DFT (PBE) run on L10 NiPd, P4/mmm atomic arrangement with 67% mixed pairs (remark: doubtful: it includes the strain energy of another functional's geometry) finished: total energy minus that of the P4/mmm configuration in which 22% of pairs are unlike = 17.30 meV atom⁻¹